Computed values

With DD-PBE0 on HSE06 geometries, we obtain for interstitial Zn in diamond cubic Si (Fd-3m) (charge +1, spin 1/2, about Td symmetry, nucleus: Si with 4 Si at 2.35 to 2.36 Å, 4.54 Å from the atom with the most spin, mean of 12 alike) (remark: probably depends on the cell's size; the isotropic part lacks core polarization) a ²⁹Si Fermi contact term of -2.50 MHz and an anisotropic part b of the silicon-29 hyperfine interaction (where A∥ = a + 2b) of -0.92 MHz.